Simulation summary

Formula  Space group  System  Method  Remark  Result
alpha-quartz germanium dioxide  #152  H(i) center, charge 0, spin 1/2, about C1 symmetry, nucleus: O with 2 Ge at 1.74 to 1.76 Å, 3.17 Å from the atom with the most spin  HSE06 hybrid DFT  this charge is never the stable one  net p-electron spin within the atom's projector augmented-wave sphere 0.003 electrons
unsupported (001) nanosheet comprising 6 cationic layers of t-Hf0.5Zr0.5O2 (P42/nmc)  -  indices in the a, b, c = 3.6, 3.6, 5.2 Å setting, Hf/Zr alternating plane by plane, after adsorption of 4 H2O per side per 26 Å² cell  r2SCAN+rVV10  not checked against measurements; the film left that phase as it relaxed, and what it became depends on the search; some molecules are loosely bound and turn easily; sensitive to the arrangement of H; the k-mesh can miss a band edge  ionisation energy I (mean of top and bottom faces) 7.25 eV; mean of the top- and bottom-surface EAs 2.59 eV; calculated band gap Eg (counting any surface states) 4.67 eV
fluorinated α-Al2O3(0001), with 10.2 F per nm²  -  reaction Al(C2H5)2* + F* + Zn(C2H5)2(g) → Al(C2H5)3* + ZnF(C2H5)(g) at a top Al atom (originally bonded to 3 F and 3 O), in a rebuilt form of the surface, 1.37 nm² cell  HSE06-D3(BJ)//r2SCAN+rVV10  not checked against measurements; a state may be metastable; the starting site has a lower form; the surface has many rebuilt forms, and lower ones may exist  energy of reaction for ligand uptake 1.07 eV
HCl attack on a GeF3-OSiH3 cluster representing oxidized SiGe with Ge–O bond rupture in aqueous medium  -  3 additional explicit water molecules, 1 M preassociated etchant, associative pathway  r2SCAN-D4/SMD//B3LYP-D4  this method missed its lab check  Gibbs free energy of the reactant complex relative to the separated reactants at 25 °C 33.3 kJ mol⁻¹; Gibbs energy change from the separated reactants to the first intermediate (adduct) at 25 °C -29.2 kJ mol⁻¹; free energy of the second transition state (Ge–O bond formation and hydrogen transfer) with respect to the isolated reactants at 25 °C -18.5 kJ mol⁻¹; Gibbs free energy of the second intermediate (adduct) relative to the separated reactants at 25 °C -37.4 kJ mol⁻¹; Gibbs free energy of the third intermediate (adduct) relative to the separated reactants at 25 °C -42.7 kJ mol⁻¹; ΔG_IM4 relative to the sum of the isolated reactants (adduct, T = 25 °C) -21.1 kJ mol⁻¹
MoI2* dissociation to MoI* + I* on N/Mo(110) with 10.7 N atoms/nm²  -  supercell area of 1.12 nm²  harmonic transition-state theory on RPBE//rev-vdW-DF2  the surface itself rearranges; the layer has a lower arrangement that the search missed; the barrier may be too high, as the path starts above the reactants' lowest state; the layer rearranges into a higher form than its reference, and a lower one may exist  log₁₀ of the forward rate constant kf (s⁻¹) at 200 °C -11.0; log₁₀ of the forward rate constant kf (s⁻¹) at 300 °C -6.9; log₁₀ of the forward rate constant kf (s⁻¹) at 400 °C -4.1
O-enriched TiN(001)/monoclinic ZrO2(010)/TiN(001) heterostructure (O excess of 5.5 nm⁻²)  -  N atom (bonded to 5 Ti at 2.01 to 2.24 Å; in the electrode's outer plane) in a stack  r2SCAN ΔSCF  atoms' shifts narrowly missed their lab check; one small model of the interface  binding energy of the nitrogen 1s core level from the Fermi energy, calibrated using one experimental line 396.42 eV; ΔEB(N 1s) relative to the mean line inside the electrode -0.76 eV
the gas-phase abstraction AlH(CH3)2 + OH → Al(CH3)2 + H2O  -  -  ωB97M-V//ωB97X-D3(BJ)  this method missed its lab check on activation energies; the saddle lies below the separated products  doublet TS enthalpy relative to isolated reactants (T = 298 K) -150.8 kJ mol⁻¹
C11b tungsten disilicide  -  -  LAK  not checked against measurements  AFS (sum of spin-up and spin-down) 5.69 Å⁻²; Fermi velocity averaged over the Fermi surface 8.03 ×10⁵ m/s; g(EF), electronic density of states per atom at the Fermi level 0.0595 states/(eV atom)